Simulation summary

single Ge atom adsorbed on Ta(100) / transition-state theory on RPBE with r²SCAN+rVV10's prefactor (remark: the same calculation in r2SCAN+rVV10 missed its lab check on barriers; the prefactor is assumed, and may be tenfold off) / surface exchange rate per path for the adatom at 25 °C: 1.4e-26 s⁻¹ / surface exchange rate per path for the adatom at 100 °C: 8e-19 s⁻¹ / surface exchange rate per path for the adatom at 250 °C: 5.4e-10 s⁻¹ / surface exchange rate per path for the adatom at 400 °C: 4.2e-05 s⁻¹
the aqueous oxidation of the In-As bond of In(OH)2(H2O)-AsH2 (a cluster model of InAs) by Cl2, 3 further explicit waters, etchant at 1 mol/L, an alternative to the lowest path found, multistep oxidation / LC-ωPBE-D3(BJ)/SMD//B3LYP-D4 (remark: this method missed its lab check; rough, as a constrained structure stands in for a saddle; the metal has fewer neighbors than in many solids, so may react far more easily than its film; the metal may hold too few waters; ωB97M-V's barriers on metals are below measured ones) / maximum Gibbs energy rise from the reactants or any minimum to a later transition state at 25 °C: 13.7 kJ mol⁻¹
bare β-Si3N4(0001), Cl atom (bonded to Si of the surface) of the adsorbed product of the step SiCl3* → SiCl2* + Cl* (earlier: Si2Cl6 dissociates at its bond to SiCl3; SiCl3 = trichlorosilyl), coverage 0.67 per nm² / r²SCAN ΔSCF on r²SCAN+rVV10 geometries (remark: not checked against measurements; the surface is metastable, as it has a lower form; the product may have lower forms) / Cl 2p3/2 XPS chemical shift referenced to the Cl atom bonded to Si in the free Si2Cl6 molecule: -2.10 eV / Cl 2p3/2 binding-energy shift excluding final-state relaxation, relative to Cl bound to Si in gaseous Si2Cl6: -1.09 eV / final-state effect on the Cl 2p3/2 core-electron binding energy shift from Cl bonded to Si in gaseous Si2Cl6: -1.01 eV
In_2 cluster on the bare WC(0001) surface with W as the outermost layer, lowest-energy 3D or upright configuration / r²SCAN+rVV10 / shortest intracluster In–In distance: 2.91 Å / shortest distance to a surface W atom: 2.88 Å / net Bader charge of the cluster: 0.17 e / net Hirshfeld spin moment of the cluster: 0.0 Bohr magnetons / E_adh (vs. isolated cluster at its as-adsorbed geometry, positive if bound): 3.34 eV
diffusion of the pair of substitutional Cu and a vacancy on Ta sites in bulk WC-type TaN / RPBE (remark: not checked against measurements; not relaxed in its magnetic state) / migration barrier Em: 2.89 eV
CH3CH2O adsorbed on the Ru(0001) surface with 2.5 preadsorbed acetylacetonate ligands per nm², 1.59 nm² cell, acac: acetylacetonate / r²SCAN+rVV10//rev-vdW-DF2 (remark: the same calculation in rev-vdW-DF2 missed its lab check on clean surfaces; an adsorbed state may be short-lived; the clean surface's cell may differ in width) / weakening of adsorption relative to the clean surface (positive if weaker): 0.49 eV
zinc-blende GaP [F-43m], Nb on Ga's site, charge +1, spin 1/2, about D2d symmetry, nucleus: Nb with 4 P at 2.42 Å, part of the defect and with the most spin / PBEsol on HSE06 geometries (remark: transition-metal guests' couplings missed their lab check; the orbital term is left out, and may be large) / anisotropic hyperfine constant b of ⁹³Nb (A∥ = a + 2b): -62.7 MHz
the aqueous cleavage of the Si-O bond of SiF3-OSiH3 (a cluster model of SiO2) by H3PO4, 4 further explicit waters, etchant at 1 mol/L, associative path / LC-ωPBE-D3(BJ)/SMD//B3LYP-D4 (remark: this method missed its lab check) / maximum Gibbs energy rise from the reactants or any minimum to a later transition state at 25 °C: 39.4 kJ mol⁻¹ / log10 k (Eyring, per bond, k in s⁻¹, 25 °C, 1 M etchant): 5.9